DFT results

PBEsol ΔSCF on r2SCAN+rVV10 geometries run on (111) surface of iridium with 25% of its fcc hollows occupied by oxygen in a 2×2 superstructure, surface Ir atom (bonded to 9 Ir, and to I of the adsorbate; 1.3 Å below the adsorbate-free surface's top heavy atom; one of 3 alike) beside reacted HI (split into I (on Ir) and H (on O)), adsorbate coverage of 0.98 per nm² (remark: its lab check passed, but had no case like this; other products may be lower) finished: core-level Ir 4f7/2 binding energy (from the Fermi level, calibrated to one measured line) = 60.49 eV, core-level Ir 4f7/2 binding-energy shift (relative to the substrate's own line) = -0.32 eV